Simulation summary

orthorhombic LaIn₂Bi₂ (space group No. 63) was studied in r2SCAN+rVV10, where its La 5d PDOS at EF (states/eV/La atom) equals 0.31, its La 4f PDOS at EF (states/eV/La atom) equals 0.10, its In 5s PDOS at EF (states/eV/In atom) equals 0.14, its In 5p PDOS at EF (states/eV/In atom) equals 0.25, its Bi 6s PDOS at EF (states/eV/Bi atom) equals 0.023 and its Bi 6p PDOS at EF (states/eV/Bi atom) equals 0.36.
hexagonal Y₃WAl₃Ge₂ (space group No. 189) was studied in r²SCAN, where its Y 4d PDOS at EF (states/eV/Y atom) equals 0.34, its W 5d PDOS at EF (states/eV/W atom) equals 0.79, its Al 3p PDOS at EF (states/eV/Al atom) equals 0.19, its Ge 4s PDOS at EF (states/eV/Ge atom) equals 0.017 and its Ge 4p PDOS at EF (states/eV/Ge atom) equals 0.14.
Within r²SCAN, tetragonal TiRhIn₅ (space group No. 123) is found to have a Ti 3d PDOS at EF (states/eV/Ti atom) of 1.70, a Rh 4d PDOS at EF (states/eV/Rh atom) of 0.34, an In 5s PDOS at EF (states/eV/In atom) of 0.052 and an In 5p PDOS at EF (states/eV/In atom) of 0.20.
tetragonal SmRu₄B₄ (space group No. 142) was studied in r²SCAN, where its Sm 5d PDOS at EF (states/eV/Sm atom) equals 0.50, its Ru 4d PDOS at EF (states/eV/Ru atom) equals 1.26 and its B 2p PDOS at EF (states/eV/B atom) equals 0.22.
Heusler Ru2MnSi (space group Fm-3m) was studied in r²SCAN, where its Ru 4d PDOS at EF (states/eV/Ru atom) equals 0.62, its Mn 3d PDOS at EF (states/eV/Mn atom) equals 0.53 and its Si 3p PDOS at EF (states/eV/Si atom) equals 0.074.
Within r2SCAN+rVV10, monoclinic TiTaSe₄ (space group No. 12) is found to have a Ti 3d PDOS at EF (states/eV/Ti atom) of 0.87, a Ta 5d PDOS at EF (states/eV/Ta atom) of 0.82 and a Se 4p PDOS at EF (states/eV/Se atom) of 0.12.
monoclinic Ti₂Nb₂In (space group No. 12) was studied in r²SCAN, where its Ti 3d PDOS at EF (states/eV/Ti atom) equals 0.97, its Nb 4d PDOS at EF (states/eV/Nb atom) equals 0.77, its In 5s PDOS at EF (states/eV/In atom) equals 0.016 and its In 5p PDOS at EF (states/eV/In atom) equals 0.19.
Within r2SCAN+rVV10, monoclinic AgAuSb₄ (space group No. 14) is found to have an Ag 4d PDOS at EF (states/eV/Ag atom) of 0.12, an Au 5d PDOS at EF (states/eV/Au atom) of 0.13, a Sb 5s PDOS at EF (states/eV/Sb atom) of 0.056 and a Sb 5p PDOS at EF (states/eV/Sb atom) of 0.47.